First-principles data

rhombohedral F3GeK (R3m)
functional: r2SCAN+rVV10
formation energy: -2.6 eV/atom